DFT results

Calculations on SrPd₂Ga (R-3m) with GGA-PBEsol yield an electronic density of states near the Fermi level (within about 0.2 eV) of 0.471 states/eV per atom, an avg. Fermi velocity v_F of 6.222 10⁵ m/s, a VRH shear modulus G of 26.15 GPa, a Hill-averaged Young's modulus of 68.94 GPa, an elastic stiffness constant C11 of 132.7 GPa and an elastic stiffness constant C12 of 62.04 GPa.